Calculated properties

c-BN:Ge (F-43m) with Ge_N on 3.12% of N sites, 2.7×10²¹ cm⁻³, neutral dopant in a 3m configuration, repeated periodically, cell clamped at the dopant-free r2SCAN lattice, SO coupling ignored; TASK on r2SCAN geometries (remark: not checked against measurements; another form is close in energy, and other methods may prefer it); theoretical mean energy of the second-lowest minority-spin Ge p level in the gap (above the valence band edge): 3.19 eV; theoretical bottom of the second-lowest minority-spin Ge p level in the gap (above the valence band edge): 2.89 eV; theoretical top of the second-lowest minority-spin Ge p level in the gap (above the valence band edge): 3.44 eV; filling of the second-lowest minority-spin Ge p level in the gap: 0.0 %; share on Ge of the second-lowest minority-spin Ge p level in the gap: 37 %